Computed values

Within r2SCAN meta-GGA, SrPtSnSiGe (P4mm) (2 + 2 superlattice) is found to have an E<sub>form</sub> of -0.64 eV per atom.